Computed values

| compound | system | method | remark | result |
|---|---|---|---|---|
| Si2Cl6* → SiCl2SiCl3* + Cl* on the Si-terminated Mo3Si(110) surface with 3.0 CO/nm² preadsorbed | 1.35 nm² of surface per periodic cell | optB88-vdW//rev-vdW-DF2 | the same calculation in rev-vdW-DF2 missed its lab check on clean surfaces' barriers; any barrier to entering the layer is left out; DFT didn't follow the whole path | transition-state energy relative to the gas-phase reactant -0.71 eV |
| the reaction Co(CO)3(NO)* → Co(CO)2(NO)* + CO* on Si-terminated CoSi2(111) precovered with 5.4 I per nm² | 1.12 nm² cell | RPBE//rev-vdW-DF2 | DFT didn't follow the whole path | transition-state energy relative to the gas-phase reactant 2.62 eV |
| bond-breaking step CH3OH* → CH2OH* + hydrogen adatom on iridium (211) with a preadsorbed CO density of 9.1 nm⁻² | 1.09 nm² of surface per periodic cell | RPBE//rev-vdW-DF2 | - | transition-state energy relative to the gas-phase reactant 1.69 eV; difference in gas-referenced transition-state energy between the covered and clean surfaces (covered − clean) 1.39 eV |
| H loss from adsorbed AlH(CH3)2 to give Al(CH3)2* and H* on the Al/Rh termination of RhAl(110) after preadsorption of 7.9 CH3/nm² | 1.01 nm² of surface per periodic cell | rev-vdW-DF2 | this method missed its lab check on clean surfaces' barriers; the surface itself rearranges; the layer rearranges into a higher form than its reference, and a lower one may exist; any barrier to entering the layer is left out | transition-state energy relative to the gas-phase reactant -0.22 eV |
| the reaction SiH(CH3)3* → SiH(CH3)2* + CH3* on Mo(110) precovered with 7.1 CH3 per nm² | 1.12 nm² cell | RPBE//rev-vdW-DF2 | the layer rearranges into a higher form than its reference, and a lower one may exist; only an estimate, as no saddle converged | transition-state energy relative to the gas-phase reactant 3.81 eV; difference in gas-referenced transition-state energy between the covered and clean surfaces (covered − clean) 2.18 eV |
| reaction AlH3(N(CH3)3)* → AlH3* + N(CH3)3* on Al/Sc-terminated Al3Sc(111) precovered with 2.5 (MeCp) per nm² | 2.03 nm² of surface per periodic cell | RPBE//rev-vdW-DF2 | the surface itself rearranges; the layer rearranges into a higher form than its reference, and a lower one may exist; may include a further rebuilding of the surface | transition-state energy relative to the gas-phase reactant 0.89 eV |
| HCOOH* → HCO* + OH* elementary step on ruthenium (0001) with 2.5 acac ligands per square nanometre | 1.59 nm² cell, acac: acetylacetonate | optB88-vdW//rev-vdW-DF2 | the same calculation in rev-vdW-DF2 missed its lab check on clean surfaces' barriers; any barrier to entering the layer is left out | transition-state energy relative to the gas-phase reactant -0.68 eV |
| decomposition of SiH2I2* to SiHI2* + H* on the Ni/Si termination of NiSi(111) in the presence of preadsorbed nickel (7.8 atoms/nm²) | 1.16 nm² of surface per periodic cell | rev-vdW-DF2 | this method missed its lab check on clean surfaces' barriers; the path may rise further; only an estimate, as no saddle converged; further bonds break past the saddle; the top lies below the separated reactants or products | transition-state energy relative to the gas-phase reactant -3.70 eV |